With r2SCAN+rVV10, we obtain for the band of the antisymmetric Si-O stretch of OH bonded to Si (one mode per cell) on amorphous SiO2 with surface trimethylsilyloxy (2.1 nm⁻²) and OH (2.1 nm⁻²) species (1.5 nm² cell) (remark: one small patch, and a learned potential made the glass) an average bond length for the stretching mode of 1.601 Å, a Cartesian force constant of the bonded pair projected onto the bond axis of 30.4 eV/Å² and a band composition (share of the assigned motion) of 76 %.
Calculations on the band of the symmetric Hf-N stretch of NH2 bonded to Hf (one mode per cell) at the reacting site after the step N-Hf(NH2)(NEtMe)2* + NH3 → N-Hf(NH2)2(NEtMe)* + HNEtMe (earlier: Hf(NEtMe)4 binds at N-H and loses NEtMe as HNEtMe, then NH3 replaces the grafted group's NEtMe with NH2, releasing HNEtMe) on β-Si3N4(0001) (NH2: 6.0 nm⁻², NH: 6.0 nm⁻²) (1.5 nm² cell) with r2SCAN+rVV10 (remark: the product may have lower forms) yield an average bond length for the stretching mode of 2.050 Å and a Cartesian force constant of the bonded pair projected onto the bond axis of 16.2 eV/Å².
With rev-vdW-DF2, we obtain for the band of the O-H stretch of OH bonded to Al and Zn (one mode per cell) at the reacting site after the step O-AlCl2* + H2O → O-AlCl(OH)* + HCl (earlier: AlCl3 monomer binds at O-H and loses Cl as HCl) on amorphous InGaZnO4 with a surface OH density of 6.9 nm⁻² (1.2 nm² cell) (remark: one small patch, and a learned potential made the glass; the product may have lower forms) an average bond length for the stretching mode of 0.972 Å.
Calculations on the band of the antisymmetric Mo-C stretch of C bonded to Mo and O (the lower in wavenumber of 2 such; 2 modes per cell) at the reacting site after the step Mo(CO)6 → Mo(CO)5* + CO on hydroxylated m-HfO2(-111) (2.3 terminal OH and 2.3 μ-OH per nm²) (1.3 nm² cell) with PBEsol (remark: the product may have lower forms) yield an average bond length for the stretching mode of 2.052 Å.
Calculations on the band of the symmetric Mo-Si stretch of SiH bonded to four Mo (one mode per cell) at the reacting site before the step SiH2* → SiH* + H* (earlier: SiH4 dissociates at its bond to H, then the fragment gives H to the face) on adsorbate-free Mo(110) (1.1 nm² cell) with r2SCAN+rVV10 yield an average bond length for the stretching mode of 2.599 Å and a Cartesian force constant of the bonded pair projected onto the bond axis of 4.9 eV/Å².
With PBEsol, we obtain for the band of the Si-H stretch of SiH bonded to three Si (4 modes per cell) beside the reacting site before the step BCl3(g) → BCl2* + Cl* (at two bonded surface atoms (bare Si and bare Si)) on otherwise H-passivated (110) surface of Si (1.3 nm² cell) an average bond length for the stretching mode of 1.509 Å.
Calculations on the band of the antisymmetric Rh-O stretch of O bonded to C and three Rh (mixed with the skeletal bend at Rh bonded to O and 9 Rh; the lower in wavenumber of 2 such; one mode per cell) at the reacting site before the step OMe* + H* → MeOH (earlier: MeOH dissociates at a bond to H) on bare Rh(111) (1.0 nm² cell) with PBEsol yield an average bond length for the stretching mode of 2.127 Å.
With rev-vdW-DF2, we obtain for the band of the W-Cl stretch of Cl bonded to Ru and W (mixed with the Ru-Cl stretch of Cl bonded to Ru and W; one mode per cell) at the reacting site after the step WCl5 → WCl4* + Cl* on adsorbate-free Ru(0001) (1.0 nm² cell) (remark: other bonds also changed, which the equation doesn't show; the product may have lower forms) an average bond length for the stretching mode of 2.376 Å.